Computed values

HSE06-D3(BJ)//r2SCAN+rVV10 predicts that the etch step H(g) → H (on the site's neighbour Si), with none of the surface's bonds parted, though Si-Si is stretched to 2.9 Å (the first reaction of H• near the C-Si back bond of (*Si)2(*SiH)CH; C in place of the reacting Si atom) on Si(100)-(2×1), with one H on each dimer atom (1.18 nm² cell) (remark: its k-points omit Γ, so the gap may be too wide) has a theoretical gap of the thin slab with its surface states (before the step) of 2.08 eV, a highest occupied level of the slab (before the step, relative to vacuum) of -5.43 eV, a lowest unoccupied level of the slab (before the step, relative to vacuum) of -3.35 eV and a theoretical gap of the thin slab with its surface states (with the products adsorbed) of 0.94 eV.
r2SCAN+rVV10 gives the etch step (*O)3Si(CF3) + HF(g) + H2O(g) → (*O)3SiF + CHF3(g) + H2O(g) (HF replacing CF3, with H2O as the proton's relay) on α-cristobalite SiO2 cut along the (101) plane and hydroxylated to 4.9 Q³ Si–OH groups per nm² (cell area 1.63 nm²) a theoretical gap of the thin slab with its surface states (before the step) of 6.75 eV and a theoretical gap of the thin slab with its surface states (after the step, with any gaseous product gone) of 6.68 eV.